When the reaction C=C + H2O → C(OH)-CH of one molecule with one C=C bond in hydrogenated amorphous carbon (a-C:H) with 36% H (modelled as C96H54) (at one 1.34 Å bond picked as typical, with the attacked C bonded to 1 H and 2 C, and the double bond's other C to 3 C at angles of 117° and 126° to the bond, in the product) is calculated with r²SCAN+rVV10 (remark: the glass is a bond-switching model), the net Bader charge of the carbon atom under attack is 0.58 e, the Bader charge of the double bond's other C is 0.04 e, the partial charge (Bader) on the molecule's O is -1.20 e and the Bader charge of the transferred hydrogen is -0.01 e.